DFT results

| formula | symmetry | system | method | result |
|---|---|---|---|---|
| Ru2ZnO6 | P42/mnm, no. 136 | (100) face, 9.1-Å-thick slab | r2SCAN | specific surface energy 1.19 J m-2 |
| Rb3O4F | I4/mmm, no. 139 | (100) face, 4.0-Å-thick slab | PBEsol | E_vac − E_F 3.57 eV |